First-principles data

When Pt substituting for Pd in MgPdNiO4 (Imma) (1 in 4) is calculated with r²SCAN+rVV10, the average DOS within approximately ±0.4 eV of the Fermi level is 0.184 states/eV per atom, the spin polarization P close to the Fermi level is 32.74 %, the total spin moment m_s of the cell is 7.833 Bohr magnetons and the largest on-site spin moment is 1.648 Bohr magnetons. When neutral In on the Te site (next to 1 Ga and 5 In) in ordered In0.625Ga0.375Te (I4/mmm) (32-atom cell) is calculated with OFR2, the average DOS within approximately ±0.4 eV of the Fermi level is 0.408 states/eV per atom.